[r2SCAN] Y6ZnSe3S2 (No. 12): absorption cross section per particle volume (C_abs/V) for a small sphere immersed in water, 400 to 700 nm = 30 μm²/μm³, absorption cross section per particle volume (C_abs/V) for a small sphere immersed in water, 700 to 1350 nm = 10 μm²/μm³
[r2SCAN] RhPdGa2 (No. 123): absorption cross section per particle volume (C_abs/V) for a small sphere immersed in water, 400 to 700 nm = 18 μm²/μm³, absorption cross section per particle volume (C_abs/V) for a small sphere immersed in water, 700 to 1350 nm = 6.6 μm²/μm³
[r2SCAN] Sr2MgCu (Amm2): absorption cross section per particle volume (C_abs/V) for a small sphere immersed in water, 400 to 700 nm = 52 μm²/μm³, absorption cross section per particle volume (C_abs/V) for a small sphere immersed in water, 700 to 1350 nm = 5.2 μm²/μm³
[r2SCAN] SrNiPN (No. 129): absorption cross section per particle volume (C_abs/V) for a small sphere immersed in water, 400 to 700 nm = 10 μm²/μm³, absorption cross section per particle volume (C_abs/V) for a small sphere immersed in water, 700 to 1350 nm = 21 μm²/μm³
[r2SCAN] ScZr5Ru6 (No. 65): absorption cross section per particle volume (C_abs/V) for a small sphere immersed in water, 400 to 700 nm = 10 μm²/μm³, absorption cross section per particle volume (C_abs/V) for a small sphere immersed in water, 700 to 1350 nm = 4.5 μm²/μm³
[r2SCAN] B20 cobalt monosilicide (No. 198): absorption cross section per particle volume (C_abs/V) for a small sphere immersed in water, 400 to 700 nm = 11 μm²/μm³, absorption cross section per particle volume (C_abs/V) for a small sphere immersed in water, 700 to 1350 nm = 5.2 μm²/μm³
[r2SCAN] Nb2Cr3Si (No. 194): absorption cross section per particle volume (C_abs/V) for a small sphere immersed in water, 400 to 700 nm = 9.6 μm²/μm³, absorption cross section per particle volume (C_abs/V) for a small sphere immersed in water, 700 to 1350 nm = 2.8 μm²/μm³
[r2SCAN] RuIrSi2 (No. 8): absorption cross section per particle volume (C_abs/V) for a small sphere immersed in water, 400 to 700 nm = 8.7 μm²/μm³, absorption cross section per particle volume (C_abs/V) for a small sphere immersed in water, 700 to 1350 nm = 5.1 μm²/μm³